Computed values

Compound & Space group & Case & Theory & Result \\
\hline
orthorhombic ZnCo$_2$Hf$_2$ & Immm & - & GGA-PBEsol & elastic Debye temperature 286.0 K \\
YZnPS & R-3m & sheet, 2 layers & rVV10 & calculated smallest direct gap 0.953 eV \\